Simulation summary

Calculations on the band of the Si-O stretch of OH bonded to Si (mixed with the motion of the slab's own bonds; bend of OH bonded to Si; the higher in wavenumber of 2 such; one mode per cell) on hydroxylated (101) face of α-cristobalite SiO$_2$ with 4.9 OH nm⁻² present as single silanols (in-plane cell area of 1.6 nm²) with r2SCAN+rVV10 (remark: not checked against measurements) yield an infrared intensity (per cell, field normal to the surface) of 210 km/mol.